Calculated properties

| Formula | Symmetry | Case | Method | Result |
|---|---|---|---|---|
| SnGeSi$_2$O$_8$ | P1 | - | SevenNet-0+D3(BJ) (machine-learned potential) | speed of sound (shear waves, polycrystal) 2.539 km s⁻¹; Debye temperature (elastic) 335.9 K |
| Ba2HfZrO6 | P4/mmm | F substituting for O (next to 1 Hf and 1 Zr), 4.17% F | r2SCAN meta-GGA | calculated largest eigenvalue gap in the neighborhood of the Fermi level 3.932 eV; calculated ε(lowest unoccupied) − ε(highest occupied) 0.000 eV |